DFT results

Within PBEsol + Landauer transport, magnesium at the Σ13 (431) symmetric tilt boundary about the [-111] axis in fcc copper (sitting substitutionally on Cu positions, solute excess counted as 1.02 solute atoms per nm²) (remark: the same calculation in r2SCAN missed its lab check on pure metals' clean boundaries; may not be converged) is found to have a segregation-induced change in GB specific resistance of -0.003 fΩ m², an AR of 0.138 fΩ m², a mean electron reflection probability of 13.8 % and a conductance per area from the Landauer formula of 0.9984 ×10¹⁵ S/m².
Within PBEsol + Landauer transport, Mg at the Σ = 9 (221)[1-10] symmetric tilt grain boundary in fcc Ir (sitting substitutionally on Ir positions, solute excess counted as 2.25 solute atoms per nm²) (remark: the same calculation in r2SCAN missed its lab check on pure metals' clean boundaries; may not be converged) is found to have a segregation-induced change in GB specific resistance of 0.158 fΩ m², an AR of 0.768 fΩ m², a mean electron reflection probability of 60.3 % and a conductance per area from the Landauer formula of 0.7851 ×10¹⁵ S/m².
Within r²SCAN + Landauer transport, Ti substituting for Ru at the Σ7 (321)[-111] symmetric tilt grain boundary in CsCl-type RuAl (1.0 solute atoms per nm²) (remark: this method missed its lab check on pure metals' clean boundaries; may not be converged) is found to have a segregation-induced change in GB specific resistance of -0.010 fΩ m², an AR of 1.11 fΩ m², a mean electron reflection probability of 60.2 % and a conductance per area from the Landauer formula of 0.5441 ×10¹⁵ S/m².
Within PBEsol + spin-orbit coupling + Landauer transport, B at the bcc W Σ19(116)[1-10] STGB (solute in interstitial positions, 1.62 per nm² of boundary area) (remark: the same calculation in r2SCAN missed its lab check on pure metals' clean boundaries; the functionals differ widely on the added resistance; may not be converged) is found to have a segregation-induced change in GB specific resistance of -0.1 fΩ m², an AR of 1.32 fΩ m², a mean electron reflection probability of 51.7 % and a conductance per area from the Landauer formula of 0.3930 ×10¹⁵ S/m².
Within r²SCAN + Landauer transport, Sn solute at a symmetric Σ11 (113)/[1-10] tilt boundary in BCC Mo (sitting substitutionally on Mo positions, solute excess counted as 1.01 solute atoms per nm²) (remark: this method missed its lab check on pure metals' clean boundaries; may not be converged; the boundary changed form in its last relaxation) is found to have a segregation-induced change in GB specific resistance of 0.013 fΩ m², an AR of 0.871 fΩ m², a mean electron reflection probability of 51.5 % and a conductance per area from the Landauer formula of 0.5913 ×10¹⁵ S/m².
P substituting for Co at the Σ9 (221)[1-10] symmetric tilt grain boundary of fluorite CoSi2 (segregant areal density 0.79 nm^-2) was studied in LAK + Landauer transport (remark: the same calculation in r2SCAN missed its lab check on pure metals' clean boundaries; the solute hardly binds there; the solute's site lies off the boundary plane; may not be converged), where its segregation-induced change in GB specific resistance equals 0.1 fΩ m², its AR equals 2.16 fΩ m², its mean electron reflection probability equals 63.5 % and its conductance per area from the Landauer formula equals 0.2942 ×10¹⁵ S/m².
S substituting for Cu at the Σ5 (310)[001] symmetric tilt grain boundary in θ-CuAl2 (segregant areal density 1.1 nm^-2) was studied in PBEsol + Landauer transport (remark: the same calculation in r2SCAN missed its lab check on pure metals' clean boundaries; may include another fault beside the boundary; may not be converged), where its segregation-induced change in GB specific resistance equals 0.187 fΩ m², its AR equals 0.634 fΩ m², its mean electron reflection probability equals 37.8 % and its conductance per area from the Landauer formula equals 0.5955 ×10¹⁵ S/m².
Within r²SCAN + Landauer transport, Ti substituting for Ni at the Σ7 (321)[-111] symmetric tilt grain boundary in CsCl-type NiAl (1.09 solute atoms per nm²) (remark: this method missed its lab check on pure metals' clean boundaries; may not be converged) is found to have a segregation-induced change in GB specific resistance of 0.186 fΩ m², an AR of 0.925 fΩ m², a mean electron reflection probability of 49.1 % and a conductance per area from the Landauer formula of 0.5310 ×10¹⁵ S/m².
Mn at the Σ3 (112)[1-10] symmetric tilt grain boundary in fcc Rh (substituting for Rh, 5.65 solute atoms per nm²) was studied in LDA + Landauer transport (remark: the same calculation in r2SCAN missed its lab check on pure metals' clean boundaries; the solute hardly binds there; the solute's site lies off the boundary plane; what a magnetic solute adds depends strongly on the functional; may not be converged), where its segregation-induced change in GB specific resistance equals 0.143 fΩ m², its AR equals 0.527 fΩ m², its mean electron reflection probability equals 54.8 % and its conductance per area from the Landauer formula equals 1.040 ×10¹⁵ S/m².
Ti-doped Σ5 (210)[001] symmetric tilt grain boundary in fcc Al (sitting substitutionally on Al positions, solute excess counted as 2.8 solute atoms per nm²) was studied in LAK + Landauer transport (remark: the same calculation in r2SCAN missed its lab check on pure metals' clean boundaries; may not be converged), where its segregation-induced change in GB specific resistance equals 0.273 fΩ m², its AR equals 0.722 fΩ m², its mean electron reflection probability equals 50.0 % and its conductance per area from the Landauer formula equals 0.6920 ×10¹⁵ S/m².
interstitial O at the (112)[1-10] symmetric tilt grain boundary in C11b MoSi2 (segregant areal density 1.22 nm^-2) was studied in PBEsol + Landauer transport (remark: the same calculation in r2SCAN missed its lab check on pure metals' clean boundaries; may not be converged; sensitive to the cell, as the crystal has few channels), where its segregation-induced change in GB specific resistance equals -4.6 fΩ m², its AR equals 9.11 fΩ m², its mean electron reflection probability equals 56.8 % and its conductance per area from the Landauer formula equals 0.06232 ×10¹⁵ S/m².
Ta substituting for Sc at the Σ5 (310)[001] symmetric tilt grain boundary in L12 Al3Sc (0.95 solute atoms per nm²) was studied in r²SCAN + Landauer transport (remark: this method missed its lab check on pure metals' clean boundaries; may not be converged), where its segregation-induced change in GB specific resistance equals -0.010 fΩ m², its AR equals 1.79 fΩ m², its mean electron reflection probability equals 50.8 % and its conductance per area from the Landauer formula equals 0.2846 ×10¹⁵ S/m².
P substituted for Si at the (101) twin boundary in TiSi2 (C54 structure) (2.49 solute atoms per nm², with a the shortest axis and c the longest) was studied in LAK + Landauer transport (remark: the same calculation in r2SCAN missed its lab check on pure metals' clean boundaries; the solute hardly binds there; the solute's site lies off the boundary plane; may not be converged), where its segregation-induced change in GB specific resistance equals 0.203 fΩ m², its AR equals 1.17 fΩ m², its mean electron reflection probability equals 43.1 % and its conductance per area from the Landauer formula equals 0.3686 ×10¹⁵ S/m².